First-principles data

* Ru(CH2CHCH2)2(cod) adsorbed on Ru(0001) precovered with 7.5 NH per nm², 1.59 nm² cell, cod: 1,5-cyclooctadiene: rev-vdW-DF2 (remark: this method missed its lab check on clean surfaces; it may split as it lands; the layer has a lower arrangement that the search missed; it binds differently on the clean surface) change in adsorption energy from the clean surface (positive if weaker) 0.65 eV
* MoH2Cp2 adsorbed on Mo(110) precovered with 10.3 CO per nm², 1.75 nm² cell: optB88-vdW//rev-vdW-DF2 (remark: the same calculation in rev-vdW-DF2 missed its lab check on clean surfaces; an adsorbate's ring lies on the surface, and has nearly left its metal; an adsorbed state may be short-lived; it may split as it lands) change in adsorption energy from the clean surface (positive if weaker) 2.63 eV